DFT results

| Compound | Case | Functional | Remark | Binding energy E_b of the tungsten 4f7/2 level with respect to the Fermi energy after calibration to one experimental line [eV] | W 4f7/2 BE shift from the substrate signal [eV] |
|---|---|---|---|---|---|
| adsorbate-free W(110) | surface W atom (bonded to H and 10 W, and to C and Hf of the adsorbate; 0.1 Å above the adsorbate-free surface's top heavy atom) beside reacted HfCp2Cl2 (split into C10H9ClHf (on W), H (on W) and Cl (on W)), adsorbed at a surface density of 0.88 × 10¹⁴ per cm² | PBEsol ΔSCF on r2SCAN+rVV10 geometries | its lab check passed, but had no case like this; other products may be lower | 31.28 | -0.11 |